{"compound": "Ge3Si3N8", "space_group": "Pm", "system": "neutral Si vacancy (site 2 of 3), 28-atom cell", "method": "GGA-PBE", "remark": "doubtful", "net magnetic moment of the simulation cell (spin only) [Bohr magnetons]": 4}
{"compound": "tetragonal SrHfO3", "space_group": "I4/mcm", "system": "(100) surface, 11.4 Å film", "method": "GGA-PBE", "calculated band gap [eV]": 3.94, "measured": "bulk SrHfO3 (cubic perovskite, Pm-3m): band gap = 6.1 eV"}
{"compound": "IrCo₃Si₄", "space_group": "R3", "system": "Ir-site Cu (CuIr), on 1 of 4 sublattice sites", "method": "r2SCAN+rVV10", "calculated E_LUMO − E_HOMO [eV]": 0.000}
{"compound": "CdZnBr₄", "space_group": "C2/m", "method": "PBE+D3(BJ)", "average layer-to-layer distance [Å]": 6.238}
{"compound": "CoPtNi2Si4", "space_group": "Pm", "system": "Ga substituting for Si (site 2 of 4), 25% Ga", "method": "GGA-PBEsol", "density of states N(E) averaged over approximately EF ± 0.4 eV [states/eV per atom]": 0.378}
{"compound": "Cd₃F₂Br₄", "space_group": "I4/mmm", "system": "(100) slab, film 8.1 angstroms in thickness", "method": "GGA-PBE", "E_vac − E_CBM [eV]": 4.90}
{"compound": "CaMnSn", "space_group": "P4/nmm", "system": "(100) slab, film 4.4 angstroms in thickness", "method": "GGA-PBEsol", "remark": "not the ground state", "density of states N(E) averaged over approximately EF ± 0.2 eV [states/eV per atom]": 1.156, "spin polarisation near the Fermi level [%]": -32.99, "maximum spin magnetic moment on a single atom [Bohr magnetons]": 3.564}
{"compound": "LiIn", "space_group": "Pm3̄m", "method": "r2SCAN meta-GGA", "ΔHf [eV per atom]": -0.35}